Calculated properties

formula, symmetry, method, result
NaNiHP2O7, P-1, r2SCAN+U shifted to the HSE06 gap, lowest photon energy with direct absorption coefficient α_dir ≥ 1 μm⁻¹ 5.92 eV; calculated E_onset − Eg 0.00 eV; lowest photon energy with direct absorption coefficient α_dir ≥ 10 μm⁻¹ 7.27 eV; direct absorption coefficient at 589 nm 0.00 per μm; ideal solar cell efficiency for a 0.5 μm thick absorber with direct absorption only 0.0 %
K2C2O4, Pbam, GW (G₀W₀@r2SCAN), calculated E_gap 6.69 eV
Ba2CaTe3, Fddd, r2SCAN+rVV10, EFG Vzz (Ca) 0.27 ×10²¹ V/m²; asymmetry parameter η of the Ca EFG tensor 0.38; Ca quadrupolar coupling constant CQ (absolute value) 0.269 MHz; highest nuclear quadrupole resonance frequency of calcium 0.057 MHz
ScCuSn, P63mc, HSE06, calculated SOC-corrected band gap 0.00 eV
AgAlCr4S8, F-43m, HSE06, calculated Eg (direct) 2.37 eV
Ra2ScO3F, I4mm, r2SCAN shifted to the HSE06 gap, refractive index at 589 nm (E ⊥ c) 1.94; RI at 589 nm (along c) 1.95
Sc2RhGa, P4/mmm, r2SCAN, "ε″ (interband, 0.5 eV) 58; ε″ (interband, 0.75 eV) 37; ε″ (interband, 1 eV) 17; ε″ (interband, 1.25 eV) 14; ε″ (interband, 1.5 eV) 18; ε″ (interband, 2 eV) 13"
RbZnAuSe2, Cmme, r2SCAN+rVV10, ΔEf -0.82 eV/atom